{"formula": "bare TiN(100)", "case": "surface Ti atom (bonded to 5 N, and to Si of the adsorbate; level with the adsorbate-free surface's top heavy atom) beside intact adsorbed SiH2I2, coverage 0.86 per nm²", "xc": "r2SCAN on r2SCAN+rVV10 geometries", "remark": "partly dissociated, with a bond stretched by over 18%", "net Bader charge of the titanium atom in the ground state [e]": 1.82, "Bader atomic charge q(Ti) in the core-hole final state, hole charge counted [e]": 1.43}
{"formula": "clean C54-TiSi₂(001)", "case": "surface Ti atom (bonded to 8 Si, and to Xe of the adsorbate; 0.1 Å below the adsorbate-free surface's top heavy atom) beside reacted XeF2 (split into Xe (on Ti) and 2 × F (on Ti)), areal coverage of 0.64 per square nanometer", "xc": "r2SCAN on r2SCAN+rVV10 geometries", "remark": "the thin slab distorts; the surface is metastable, as it has a lower form; other products may be lower", "net Bader charge of the titanium atom in the ground state [e]": 1.20, "Bader atomic charge q(Ti) in the core-hole final state, hole charge counted [e]": 0.80}